{"formula": "Y2BiTe", "sg": "No. 166", "xc": "AM05", "density of states within about 0.2 eV of the Fermi energy [states/eV per atom]": 0.431, "average Fermi velocity [10⁵ m/s]": 6.307}
{"formula": "Au7In6Sb2", "sg": "P-3m1", "case": "(10-10) surface, 7.9 Å film", "xc": "HISS", "density of states within about 0.2 eV of the Fermi energy [states/eV per atom]": 0.251}
{"formula": "CoPd2Ni", "sg": "R3m", "case": "(11-20) surface, 4.0 Å film", "xc": "DFT-PBEsol", "density of states within about 0.2 eV of the Fermi energy [states/eV per atom]": 1.563, "DOS spin polarization near EF [%]": -78.64, "highest spin moment of any atom [Bohr magnetons]": 2.108}
{"formula": "Mg3Sc3Pd2Au", "case": "(10-10) slab, thickness: approx. 12 Å, indexing: ordered cell, substitution: Ca for outermost Mg", "xc": "vdW-DF-cx", "density of states within about 0.2 eV of the Fermi energy [states/eV per atom]": 0.898}
{"formula": "Y2Cu2Ga", "sg": "Immm", "case": "(100) surface, 8.2 Å film", "xc": "DFT-r2SCAN", "density of states within about 0.2 eV of the Fermi energy [states/eV per atom]": 0.829}
{"formula": "Mg8ScPt6", "sg": "No. 148", "case": "(11-20)-oriented surface, thickness t = 7.7 Å", "xc": "r2SCAN+SOC", "density of states within about 0.2 eV of the Fermi energy [states/eV per atom]": 0.426}
{"formula": "Cu5Al2Si", "sg": "No. 139", "case": "(100)-oriented surface, thickness t = 7.5 Å", "xc": "r2SCAN+D4", "remark": "doubtful: the cells may differ in a second way, such as a distortion that only some of them made, so their differences needn't come from the stated change", "density of states within about 0.2 eV of the Fermi energy [states/eV per atom]": 0.260}
{"formula": "Hf2ZrNbN4", "sg": "R-3m", "xc": "r2SCAN+D3(BJ)", "density of states within about 0.2 eV of the Fermi energy [states/eV per atom]": 0.331}
{"formula": "LaPtGa3", "sg": "I4mm", "case": "(100) surface, 8.7 Å film", "xc": "DFT-r2SCAN", "density of states within about 0.2 eV of the Fermi energy [states/eV per atom]": 0.551}
{"formula": "Pd6SnTe2", "sg": "P-62m", "case": "(10-10) surface, 19.3 Å film", "xc": "DFT-HSE06", "density of states within about 0.2 eV of the Fermi energy [states/eV per atom]": 0.358}
{"formula": "Mg3PtPd", "sg": "No. 63", "case": "(001)-oriented surface, thickness t = 9.1 Å", "xc": "DFT-PBEsol", "density of states within about 0.2 eV of the Fermi energy [states/eV per atom]": 0.382}
{"formula": "ScNb2B6", "sg": "No. 191", "case": "(10-10)-oriented surface, thickness t = 18.6 Å", "xc": "DFT (LDA)", "density of states within about 0.2 eV of the Fermi energy [states/eV per atom]": 0.228}